Calculated properties

Calculations on an O atom (bonded to 1 In, 1 Ga and 1 Zn; 1.66 Å from the defect) at interstitial H (charge -1; as a hydroxyl; nearest metals Zn at 2.3 Å, Ga at 2.5 Å, Zn at 2.8 Å, Ga at 2.9 Å and Ga at 3.2 Å) in am-InGaZnO4 with HSE06 on r²SCAN geometries (remark: such values missed their lab check; a learned potential made the glass; it may ionize in a larger cell; metals trap two of the electrons, and in HSE06 such forms are almost never as stable as charge +1; includes a lasting rearrangement of the glass) yield a ¹⁷O quadrupolar coupling constant C_Q of 3.28 MHz.